First-principles data

adsorbed palladium cluster of 4 atoms on clean α-Al2O3(0001), lowest-energy isomer identified, without surface reaction; HSE06+D3(BJ)//r²SCAN+rVV10 (remark: the same calculation in r2SCAN+rVV10 missed its lab check; the flat form isn't level); energy gain per atom on clustering of isolated adatoms (positive if clustering is favorable): 0.65 eV; cohesive energy per atom of the adsorbed cluster, including its bonding to the surface, vs. free atoms (positive = bound): 2.20 eV; splitting energy into 2-atom + 2-atom adsorbed clusters: 1.84 eV
Re3 cluster adsorbed on Si(111) with 1 ML H (H to top Si atom ratio of 1:1), putative global minimum, including any reaction with the surface; DFT-PBEsol (remark: the same calculation in r2SCAN+rVV10 missed its lab check; it reacts with the surface, and a lower structure may well be missing); energy gain per atom on clustering of isolated adatoms (positive if clustering is favorable): 0.43 eV; E_form per atom (vs. bulk metal): 2.44 eV; cohesive energy per atom of the adsorbed cluster, including its bonding to the surface, vs. free atoms (positive = bound): 6.35 eV
2-atom Ta cluster on bare NiSi(010), in the setting Pnma, whose b is the shortest axis, putative global minimum, including any reaction with the surface; RPBE (remark: the same calculation in r2SCAN+rVV10 missed its lab check; may include a change of the surface itself; it reacts with the surface, and a lower structure may well be missing; the thin slab distorts; the surface is metastable, as it has a lower form); energy gain per atom on clustering of isolated adatoms (positive if clustering is favorable): -0.02 eV; E_form per atom (vs. bulk metal): 0.53 eV; cohesive energy per atom of the adsorbed cluster, including its bonding to the surface, vs. free atoms (positive = bound): 6.95 eV
Al_2/θ-TaN(0001) with 1 ML NH occupying the next N sites, lowest-energy isomer identified, without surface reaction; DFT-PBEsol (remark: the same calculation in r2SCAN+rVV10 missed its lab check; an idealized termination); energy gain per atom on clustering of isolated adatoms (positive if clustering is favorable): -0.30 eV; energy to remove one atom from the cluster as an isolated adatom: -0.61 eV; E_form per atom (vs. bulk metal): 0.33 eV; cohesive energy per atom of the adsorbed cluster, including its bonding to the surface, vs. free atoms (positive = bound): 3.48 eV
a 2-atom Pt cluster on bare GaAs(110), lowest form found, including any reaction with the surface; r²SCAN+rVV10 (remark: this method missed its lab check; an atom lies within the surface; it reacts with the surface, and a lower structure may well be missing); energy gain per atom on clustering of isolated adatoms (positive if clustering is favorable): 0.17 eV; E_form per atom (vs. bulk metal): 0.87 eV; cohesive energy per atom of the adsorbed cluster, including its bonding to the surface, vs. free atoms (positive = bound): 5.24 eV
5-atom Mo cluster on TiN(111) capped by 1 ML F occupying the N sites of the following layer, lowest-energy isomer identified, without surface reaction; r²SCAN+rVV10 (remark: this method missed its lab check; rests on an intact structure that is metastable against reacting with the surface; an idealized termination); energy gain per atom on clustering of isolated adatoms (positive if clustering is favorable): 2.36 eV; E_form per atom (vs. bulk metal): 3.42 eV; cohesive energy per atom of the adsorbed cluster, including its bonding to the surface, vs. free atoms (positive = bound): 2.56 eV; splitting energy into 3-atom + 2-atom adsorbed clusters: 4.39 eV
a 4-atom Sb cluster on Ru(0001), lowest form found, unreacted with the surface; DFT-PBEsol (remark: the same calculation in r2SCAN+rVV10 missed its lab check; a larger cell may hold a lower, longer shape); energy gain per atom on clustering of isolated adatoms (positive if clustering is favorable): 0.05 eV; energy to remove one atom from the cluster as an isolated adatom: 0.00 eV; cohesive energy per atom of the adsorbed cluster, including its bonding to the surface, vs. free atoms (positive = bound): 4.96 eV; splitting energy into 2-atom + 2-atom adsorbed clusters: 0.03 eV
a 5-atom Pt cluster on monolayer MoS2, lowest form found, unreacted with the surface; DFT-PBEsol (remark: the same calculation in r2SCAN+rVV10 missed its lab check); energy gain per atom on clustering of isolated adatoms (positive if clustering is favorable): 0.78 eV; energy to remove one atom from the cluster as an isolated adatom: 1.08 eV; E_form per atom (vs. bulk metal): 2.02 eV; splitting energy into 3-atom + 2-atom adsorbed clusters: 2.45 eV
supported Sn_4 cluster on bare AlN(10-10), lowest-energy isomer identified, without surface reaction; DFT-PBEsol (remark: the same calculation in r2SCAN+rVV10 missed its lab check); energy gain per atom on clustering of isolated adatoms (positive if clustering is favorable): 0.57 eV; energy to remove one atom from the cluster as an isolated adatom: 0.87 eV; splitting energy into 2-atom + 2-atom adsorbed clusters: 1.35 eV
a 5-atom W cluster on Rh(111), lowest form found, unreacted with the surface; RPBE (remark: the same calculation in r2SCAN+rVV10 missed its lab check; rests on an intact structure that is metastable against reacting with the surface); energy gain per atom on clustering of isolated adatoms (positive if clustering is favorable): 0.34 eV; energy to remove one atom from the cluster as an isolated adatom: 0.58 eV; E_form per atom (vs. bulk metal): 1.41 eV; cohesive energy per atom of the adsorbed cluster, including its bonding to the surface, vs. free atoms (positive = bound): 6.25 eV; splitting energy into 3-atom + 2-atom adsorbed clusters: 1.29 eV
supported Au_4 cluster on bare m-HfO2(-111), lowest-energy isomer identified, without surface reaction; rev-vdW-DF2 (remark: the same calculation in r2SCAN+rVV10 missed its lab check; the flat form isn't level); energy gain per atom on clustering of isolated adatoms (positive if clustering is favorable): 1.20 eV; energy to remove one atom from the cluster as an isolated adatom: 2.05 eV; E_form per atom (vs. bulk metal): 1.03 eV; cohesive energy per atom of the adsorbed cluster, including its bonding to the surface, vs. free atoms (positive = bound): 2.34 eV; splitting energy into 2-atom + 2-atom adsorbed clusters: 0.41 eV
supported cluster of 3 aluminum atoms on bare β-Mo2N(001), lowest-energy isomer identified, without surface reaction; DFT-PBEsol (remark: the same calculation in r2SCAN+rVV10 missed its lab check); energy gain per atom on clustering of isolated adatoms (positive if clustering is favorable): 0.15 eV; energy to remove one atom from the cluster as an isolated adatom: 0.45 eV; E_form per atom (vs. bulk metal): -0.50 eV; cohesive energy per atom of the adsorbed cluster, including its bonding to the surface, vs. free atoms (positive = bound): 4.31 eV
a 4-atom Ru cluster on Pt(111), lowest form found, unreacted with the surface; DFT-PBEsol (remark: the same calculation in r2SCAN+rVV10 missed its lab check); energy gain per atom on clustering of isolated adatoms (positive if clustering is favorable): 0.90 eV; energy to remove one atom from the cluster as an isolated adatom: 1.55 eV; E_form per atom (vs. bulk metal): 1.60 eV; cohesive energy per atom of the adsorbed cluster, including its bonding to the surface, vs. free atoms (positive = bound): 6.17 eV; splitting energy into 2-atom + 2-atom adsorbed clusters: 1.73 eV
supported Sn_2 cluster on bare GaN(10-10), lowest-energy isomer identified, without surface reaction; DFT-PBEsol (remark: the same calculation in r2SCAN+rVV10 missed its lab check); energy gain per atom on clustering of isolated adatoms (positive if clustering is favorable): 0.40 eV; energy to remove one atom from the cluster as an isolated adatom: 0.79 eV
W5/Cu(111), lowest-energy isomer identified, without surface reaction; r²SCAN+rVV10 (remark: this method missed its lab check); energy gain per atom on clustering of isolated adatoms (positive if clustering is favorable): 2.56 eV; E_form per atom (vs. bulk metal): 2.65 eV; cohesive energy per atom of the adsorbed cluster, including its bonding to the surface, vs. free atoms (positive = bound): 5.70 eV; splitting energy into 3-atom + 2-atom adsorbed clusters: 3.13 eV
Au_5 on clean Ge(100)-p(2×2) with buckled dimers, lowest-energy isomer identified, without surface reaction; r²SCAN+rVV10 (remark: this method missed its lab check; may include a change of the surface itself; rests on an intact structure that is metastable against reacting with the surface); energy gain per atom on clustering of isolated adatoms (positive if clustering is favorable): 0.28 eV; energy to remove one atom from the cluster as an isolated adatom: 0.55 eV; E_form per atom (vs. bulk metal): 0.41 eV; cohesive energy per atom of the adsorbed cluster, including its bonding to the surface, vs. free atoms (positive = bound): 3.41 eV; splitting energy into 3-atom + 2-atom adsorbed clusters: 0.72 eV
supported Rh_6 cluster on a single layer of WS2, lowest-energy isomer identified, without surface reaction; r²SCAN+rVV10 (remark: this method missed its lab check); energy gain per atom on clustering of isolated adatoms (positive if clustering is favorable): 1.01 eV; energy to remove one atom from the cluster as an isolated adatom: 1.71 eV; E_form per atom (vs. bulk metal): 2.10 eV; cohesive energy per atom of the adsorbed cluster, including its bonding to the surface, vs. free atoms (positive = bound): 3.68 eV; splitting energy into 4-atom + 2-atom adsorbed clusters: 2.17 eV; splitting energy into 3-atom + 3-atom adsorbed clusters: 2.78 eV
supported Ir_2 cluster on bare InP(110), putative global minimum, including any reaction with the surface; rev-vdW-DF2 (remark: the same calculation in r2SCAN+rVV10 missed its lab check; an atom lies within the surface; it reacts with the surface, and a lower structure may well be missing); energy gain per atom on clustering of isolated adatoms (positive if clustering is favorable): 1.57 eV; E_form per atom (vs. bulk metal): 0.61 eV; cohesive energy per atom of the adsorbed cluster, including its bonding to the surface, vs. free atoms (positive = bound): 7.10 eV
Ru_4 supported on β-Si3N4 (10-10) with 4.5 NH2 per nm² and 4.5 NH per nm², lowest-energy isomer identified, without surface reaction; HSE06+D3(BJ)//r²SCAN+rVV10 (remark: the same calculation in r2SCAN+rVV10 missed its lab check; may include a change of the surface itself; rests on an intact structure that is metastable against reacting with the surface); energy gain per atom on clustering of isolated adatoms (positive if clustering is favorable): 1.65 eV
supported Ru_3 cluster on bare TiC(100), lowest-energy isomer identified, without surface reaction; RPBE (remark: the same calculation in r2SCAN+rVV10 missed its lab check; rests on an intact structure that is metastable against reacting with the surface; a cluster reacted with the surface in this method); energy gain per atom on clustering of isolated adatoms (positive if clustering is favorable): 0.52 eV; E_form per atom (vs. bulk metal): 1.70 eV; cohesive energy per atom of the adsorbed cluster, including its bonding to the surface, vs. free atoms (positive = bound): 4.27 eV
Ti_2/α-cristobalite SiO2(101), F coverage 4.9 per nm², lowest-energy isomer identified, without surface reaction; rev-vdW-DF2 (remark: the same calculation in r2SCAN+rVV10 missed its lab check; rests on an intact structure that is metastable against reacting with the surface; a cluster changed between flat and heaped in this method; the flat form isn't level); energy gain per atom on clustering of isolated adatoms (positive if clustering is favorable): 2.12 eV; energy to remove one atom from the cluster as an isolated adatom: 4.24 eV; E_form per atom (vs. bulk metal): 2.99 eV; cohesive energy per atom of the adsorbed cluster, including its bonding to the surface, vs. free atoms (positive = bound): 2.39 eV
Ir3/Ta(110), lowest-energy isomer identified, without surface reaction; r²SCAN+rVV10 (remark: this method missed its lab check); energy gain per atom on clustering of isolated adatoms (positive if clustering is favorable): -0.16 eV; energy to remove one atom from the cluster as an isolated adatom: -0.12 eV; E_form per atom (vs. bulk metal): -0.69 eV; cohesive energy per atom of the adsorbed cluster, including its bonding to the surface, vs. free atoms (positive = bound): 8.27 eV
supported In_6 cluster on bare ZrN(100), lowest-energy isomer identified, without surface reaction; r²SCAN+rVV10 (remark: this method missed its lab check); energy gain per atom on clustering of isolated adatoms (positive if clustering is favorable): 0.27 eV; cohesive energy per atom of the adsorbed cluster, including its bonding to the surface, vs. free atoms (positive = bound): 2.87 eV; splitting energy into 4-atom + 2-atom adsorbed clusters: -0.20 eV; splitting energy into 3-atom + 3-atom adsorbed clusters: 0.16 eV
supported W_4 cluster on a single layer of MoSe2, lowest-energy isomer identified, without surface reaction; DFT-PBEsol (remark: the same calculation in r2SCAN+rVV10 missed its lab check; rests on an intact structure that is metastable against reacting with the surface); energy gain per atom on clustering of isolated adatoms (positive if clustering is favorable): 3.38 eV; energy to remove one atom from the cluster as an isolated adatom: 5.46 eV; E_form per atom (vs. bulk metal): 3.82 eV; cohesive energy per atom of the adsorbed cluster, including its bonding to the surface, vs. free atoms (positive = bound): 5.33 eV; splitting energy into 2-atom + 2-atom adsorbed clusters: 6.56 eV
supported Mo_3 cluster on bare NiAl(110), lowest-energy isomer identified, without surface reaction; RPBE (remark: the same calculation in r2SCAN+rVV10 missed its lab check; rests on an intact structure that is metastable against reacting with the surface); energy gain per atom on clustering of isolated adatoms (positive if clustering is favorable): 1.50 eV; energy to remove one atom from the cluster as an isolated adatom: 2.12 eV; E_form per atom (vs. bulk metal): 1.75 eV; cohesive energy per atom of the adsorbed cluster, including its bonding to the surface, vs. free atoms (positive = bound): 3.90 eV
a 2-atom Ta cluster on Al(111), lowest form found, including any reaction with the surface; DFT-PBEsol (remark: the same calculation in r2SCAN+rVV10 missed its lab check; includes a reaction with the surface); energy gain per atom on clustering of isolated adatoms (positive if clustering is favorable): 1.33 eV; energy to remove one atom from the cluster as an isolated adatom: 2.66 eV; E_form per atom (vs. bulk metal): 2.51 eV; cohesive energy per atom of the adsorbed cluster, including its bonding to the surface, vs. free atoms (positive = bound): 6.42 eV
Co_n cluster (n = 2) on Si0.5Ge0.5(100)-(2×1) precovered with one H per dimerized surface atom, putative global minimum, including any reaction with the surface; rev-vdW-DF2 (remark: the same calculation in r2SCAN+rVV10 missed its lab check; an atom lies within the surface; includes the cost of raising sunken adatoms to the surface; it reacts with the surface, and a lower structure may well be missing); energy gain per atom on clustering of isolated adatoms (positive if clustering is favorable): 0.39 eV
supported Bi_6 cluster on a single layer of WSe2, lowest-energy isomer identified, without surface reaction; DFT-PBEsol (remark: the same calculation in r2SCAN+rVV10 missed its lab check); energy gain per atom on clustering of isolated adatoms (positive if clustering is favorable): 2.19 eV; energy to remove one atom from the cluster as an isolated adatom: 2.69 eV; cohesive energy per atom of the adsorbed cluster, including its bonding to the surface, vs. free atoms (positive = bound): 2.45 eV; splitting energy into 4-atom + 2-atom adsorbed clusters: 1.49 eV; splitting energy into 3-atom + 3-atom adsorbed clusters: 2.72 eV